DFT results

At the r²SCAN+rVV10 level, the Sc-Au-Ga compound Sc₂AuGa₃ [P3m1] shows an energy of formation of -0.8 eV per atom.